Calculated properties

Q: What does GFN1-xTB (tight binding) give for Ga4In2As5Sb (P3m1, No. 156) (remark: without LO-TO splitting)?
A: The ω_max(Γ) is 258 cm^-1.